First-principles data

amorphous indium gallium zinc oxide with an atomic ratio of In:Ga:Zn = 2:1:1, Zn atom (bonded to 4 O; 2.53 Å from the defect) at interstitial H (charge -1; as a hydroxyl; nearest metals In at 2.5 Å, Zn at 2.5 Å, In at 2.6 Å, In at 2.6 Å and Zn at 2.7 Å) by DFT-r2SCAN (remark: not checked against measurements; a learned potential made the glass; metals trap two of the electrons, and in HSE06 such forms are almost never as stable as charge +1; without the cell's charged background, about 0.2 eV higher per unit of positive charge; with the core hole its sign may differ) -> initial-state ΔBE(Zn 1s) vs. the Zn mean in the defect-free film -0.09 eV, ΔEB(Zn 1s, initial state) with respect to the same site in the defect-free cell 0.29 eV
clean W(110), O atom (bonded to C, and to W of the surface; accepting an H bond from O) of intact adsorbed acetylacetone (enol), θ = 0.88 nm⁻² by PBEsol ΔSCF on r²SCAN+rVV10 geometries (remark: its lab check passed, but had no case like this) -> oxygen 1s electron binding energy below the Fermi level after calibration against a single experimental peak 531.42 eV
reaction Ni(Cp)* → Ni(cyclo[CCHCHCHCH])* + H* on Al/Ni-terminated NiAl(110) precovered with 3.2 I per nm², lateral cell area: 0.94 nm² by rev-vdW-DF2 (remark: the barrier may be too high, as the path starts above the reactants' lowest state) -> carbon-hydrogen distance in the activated complex (bond being broken) 1.65 Å, ν‡ (magnitude of the imaginary frequency, fixed slab) 813 cm^-1, net Bader charge on the adsorbate in the activated complex -1.00 e, ΔZPE‡ (forward) -0.19 eV
clean Ru(0001), C atom (in C2H6N; bonded to 3 H and N; one of 2 alike) of the adsorbed product of the step Hf(NMe2)4 → Hf(NMe2)3* + NMe2*, θ = 0.99 nm⁻² by r²SCAN ΔSCF on r²SCAN+rVV10 geometries (remark: not checked against measurements; the product may have lower forms) -> chemical shift of the carbon 1s binding energy relative to C with 3 H and one N as neighbours in TDMAH vapour, with the surface's pre-adsorption work function added -0.66 eV, initial-state contribution to the C 1s core-level shift relative to C bonded to 3 H and N in gas-phase Hf(NMe2)4, with the work function of the adsorbate-free surface added 1.82 eV, final-state (screening) part of the C 1s shift (relative to C bonded to 3 H and N in gaseous Hf(NMe2)4, after adding the adsorbate-free surface's work function) -2.48 eV
C (Fd-3m), Ga on C's site, net spin 1 μB at charge 0 and 0 μB at charge -1 by HISS (remark: such values missed their lab check) -> emission FWHM at 0 K for electron capture in charge state 0 0.39 eV, PL band width W(0 K) for hole capture by the -1 state 0.35 eV
Mo (molybdenum) (#229), under uniaxial strain perpendicular to (100), in-plane lattice parameters fixed by DFT-r2SCAN (remark: past the first instability in r2SCAN) -> separation of the neighboring molybdenum atoms pulled apart most under tensile loading to 12% strain 3.530 Å, separation of the neighboring molybdenum atoms pulled apart most under tensile loading to 15% strain 3.624 Å, separation of the neighboring molybdenum atoms pulled apart most under tensile loading to 18% strain 3.719 Å, separation of the neighboring molybdenum atoms pulled apart most under tensile loading to 21% strain 3.813 Å, separation of the neighboring molybdenum atoms pulled apart most under tensile loading to 24% strain 3.908 Å, separation of the neighboring molybdenum atoms pulled apart most under tensile loading to 27% strain 4.002 Å
nitrogen incorporated in place of oxygen in an amorphous oxide of In, Ga and Zn in the atomic ratio 2:3:1, at the oxygen site bound to gallium at 1.84 and 1.85 Å and to indium at 2.16 Å before defect formation by DFT-HSE06 (remark: a learned potential made the glass; not checked against measurements, and a related check on crystals missed; a single hole may be bound too weakly; one site in one model) -> effective U parameter (correlation energy) 0.92 eV
model SiOCH: methylated a-SiO2, 2.8 Si-CH3 nm⁻², 1.4 OH nm⁻², reaction O-H* + SiH2I2 → O-SiH2I* + HI, slab cell with a surface area of 1.45 nm² by rev-vdW-DF2//r²SCAN+rVV10 (remark: not checked against measurements; one patch of a glass that a learned potential made; the slab may have a lower form) -> E(adsorbed products) − E(separated reactants) -0.65 eV, reaction energy from the separated reactants to the separated products -0.48 eV, gaseous product desorption energy 0.16 eV
interstitial Ni in organosilicate glass (SiCOH) with a CH3/Si ratio of 2/3, q = 0 e, averaged over the simulation cells by DFT-r2SCAN (remark: the glass is a bond-switching model) -> q_Bader(Ni) at the starting point of migration 0.20 e, M_tot at the migration IS 0 μ_B, nearest-neighbour distance of Ni in the initial state of migration 1.64 Å, host strain energy at the start of the migration path 4.11 eV
Ti(NH2)I4* dissociation into TiI4* and NH2* on the N/Ti-terminated TiN(100) surface by optB88-vdW//rev-vdW-DF2 (remark: this method puts whole depositions too far uphill; an adsorbed state has a lower form, perhaps behind a barrier) -> energy change of the surface reaction, each species adsorbed on its own 1.73 eV
gaseous GeMe3(SiH3), name: trimethyl(silyl)germane by PBE0-D3(BJ)//ωB97X-D3(BJ) (remark: not checked against measurements) -> vertical ionization energy 9.25 eV, adiabatic ionisation energy 8.35 eV
substitutional F on the O site in amorphous In-Zn-O (In:Zn = 1:3), at an O site with original bond lengths of 1.95, 2.00 and 2.03 Å (Zn–O) and 2.05 Å (In–O) by DFT-HSE06 (remark: a learned potential made the glass; not checked against measurements; one site in one model) -> O-vacancy filling reaction energy vs. ½F2 (q_empty = 0, q_filled = +1, EF at CBM, favorable below zero) -3.89 eV, O-vacancy filling reaction energy vs. ½F2 (q_empty = +2, q_filled = +1, EF at CBM, favorable below zero) -4.33 eV